Calculated properties

tetragonal (P42/nmc) ZrO2 with Si on 6.25% of the cation sites, clamped to the polar phase's (001) plane at +1% biaxial strain, in its own lowest orientation, one quasi-random Zr30Si2O64 cell | r2SCAN+rVV10 (remark: the tetragonal cell is distorted, and is tetragonal only on average) | V per cation 34.28 Å³ | mean in-plane stress (tensile positive) 4.1 GPa